With DD-PBE0 on HSE06 geometries, we obtain for the (As_N–Mn_Ga) defect complex in GaN (charge +1, spin 3/2, about Cs symmetry, nucleus: Ga with 4 N at 1.94 to 1.99 Å, 3.19 Å from the atom with the most spin, mean of 2 alike) (remark: the isotropic part lacks core polarization) an isotropic hf interaction constant a of ⁶⁹Ga of 13.0 MHz and an axial hyperfine coupling constant b of ⁶⁹Ga (with A∥ = a + 2b) of 0.67 MHz.
Calculations on Ru-substituted NiAl(100) (Al-terminated, one Al → Ru, site depth 2.9 Å) with BEEF-vdW on rescaled rev-vdW-DF2 geometries (remark: the same calculation in rev-vdW-DF2 missed its lab check on pure metals) yield a ΔE_seg (this site minus the equivalent site at 5.7 Å depth) of -0.69 eV.
Calculations on a primary knock-on oxygen atom in HfO2 (m-phase (baddeleyite, a < b < c, β = 99°), PKA coordinated by 3 Hf, 192 atoms, T = 0 K, recoil along [0.56 1 0.7] at 55° to a bonded-neighbour direction, passing 0.8 Å from the O atom 2.7 Å downrange, one trajectory, E_PKA = 35.7 eV) with r2SCAN (remark: not checked against measurements) yield a total formation energy of the relaxed residual defects of 4.93 eV.
Calculations on a freestanding (001)-oriented ZrO2 thin film 6 cation layers thick, cut from the ferroelectric orthorhombic Pca2_1 phase (polar axis c, 1×2 cell, 2 OH⁻ on the positive face and 2 H⁺ on the negative face, doped with 1 La for Zr plus 1 interstitial H per 53 Å² cell, dopants in the outermost cation layer at the negative face) with r²SCAN on r²SCAN+rVV10 geometries (remark: not checked against measurements) yield an E_sol vs. La2O3 (hexagonal, consumed), H2O (consumed) and ZrO2 (monoclinic, released) of -1.976 eV per La.
Calculations on an ordered monolayer of the alkene C13H26O (Ge-H* + R-CH=CH2 → Ge-CH2CH2R*, R = 11-hydroxyundecyl) on 2×1 reconstruction of Ge(100) with one H at each end of every dimer (areal density 3.13 nm⁻², 1-molecule supercell) with rev-vdW-DF2 (remark: not checked against measurements) yield a ΔE_rxn per molecule (vs uncoated surface + gas, negative if favourable) of -2.32 eV and a reaction energy per unit area relative to the uncoated surface and gas-phase molecules (negative = favorable) of -7.2 eV/nm².
With r²SCAN+rVV10, we obtain for the band of the O-H stretch of hydrogen-bonded OH bonded to Si (the higher in wavenumber of 2 such; one mode per cell) at the reacting site after the step O-SiMe3* + SiH(NMe2)3 → O-SiH(NMe2)2* + SiMe3(NMe2) (earlier: SiMe3(NMe2) binds at O-H and loses NMe2 as HNMe2) on α-cristobalite SiO2(101) surface with 4.9 single silanol groups per nm² (1.6 nm² supercell) (remark: such values missed their lab check in r2SCAN+rVV10; the product may have lower forms; rough for a hydrogen-bonded group) a Morse estimate of the anharmonic vibrational wave number of 3331 cm-1.
Calculations on an eclipsed parallel GaS bilayer (AbbA AbbA stacking) (under +4% biaxial strain, stacking listed bottom to top, anions in uppercase) with LDA (remark: not checked against measurements) yield an energy referenced to the AbbA BccB configuration of 66.60 meV per unit cell and a van der Waals gap (distance between facing atomic planes) of 3.737 Å.
Calculations on the transition state of the gas-phase protolysis Ru(C2H5)Cp(CO)2 + CH3OH → Ru(CH3O)Cp(CO)2 + C2H6 (step 1 of the 2-step singlet mechanism) with ωB97X-D3(BJ) yield a H–C distance (bond formed in the reaction) of 1.44 Å and a MBO(H–C) for the bond formed during the reaction of 0.38.
Calculations on the (N_O–V_Mg) defect complex in MgO (charge -1, spin 1, about C2v symmetry, nucleus: O with 6 Mg at 2.09 to 2.15 Å, 2.97 Å from the atom with the most spin, mean of 4 alike) with r²SCAN on HSE06 geometries (remark: in a test radical the isotropic part was over 25% off the all-electron value) yield an isotropic ¹⁷O hyperfine constant A_iso of -3.09 MHz and an anisotropic ¹⁷O hyperfine coupling constant b (A∥ = a + 2b) of -2.82 MHz.
Calculations on gaseous HfH(NMe2)3 (name: tris(dimethylamido)hydridohafnium) with binary-encounter-Bethe (BEB) theory on Hartree-Fock orbitals with an ωB97M-V threshold (remark: not checked against measurements) yield a total ionization cross section at an incident electron energy of 10 eV of 0.838 Å², a total ionization cross section at an incident electron energy of 12 eV of 2.10 Å² and a total ionization cross section at an incident electron energy of 15 eV of 4.60 Å².
Calculations on CO2(ads) on freestanding ML-WS2 (non-dissociative adsorption, θ = 0.72 nm⁻²) with r²SCAN+rVV10 yield a net Bader charge of the adsorbate of -0.02 e and a vacuum-level change caused by the adsorbate of -0.01 eV.
Calculations on the reaction CHCC* → CCC* + H* on Al/Ru-terminated RuAl(110) with r²SCAN+rVV10//rev-vdW-DF2 (remark: the same calculation in rev-vdW-DF2 missed its lab check; the slab's lower magnetic state isn't used) yield an activation barrier relative to the adsorbed reactant of 0.89 eV.
Calculations on the reaction SbH* → Sb* + H* (decomposition of an adsorbed fragment; the group's H moves to a surface Ge atom that is bonded to its site) bridging neighbouring atoms of two dimers in one row (Si and Si) on otherwise clean Si0.5Ge0.5(001)(2×1) of an unrelaxed epilayer lattice-locked to silicon, −2.0% biaxial strain (surface cell area 2.36 nm²) with r²SCAN+rVV10 (remark: one random arrangement of the alloy; the reference surface relaxed to a lower form) yield a transition-state interatomic distance of the H–Ge bond made in the reaction of 1.86 Å, a TS bond length of the Sb–H bond that is cleaved of 1.98 Å and a lower bound on the imaginary frequency of the transition state of 261 cm-1.
Calculations on HF-treated Al2O3(1-102) (alpha phase, bare before treatment, 8.2 molecules adsorbed per nm²) (surface unit cell of 1.22 nm²) with r²SCAN+rVV10 yield a broken back-bond count per simulation cell of 0.
Calculations on amorphous silicon oxycarbide with 9% C and no H with r²SCAN+rVV10 (remark: the glass is a bond-switching model) yield a ρm of 2.38 g/cc.
With HSE06 (relaxed in HSE06), we obtain for interstitial H in amorphous In2O3 (in cells of 150 atoms) (remark: a learned potential made the glass; probably too shallow; leaves out levels buried in the valence band) a SD over sites of the filled KS level of H, q = -1 of 0.18 eV.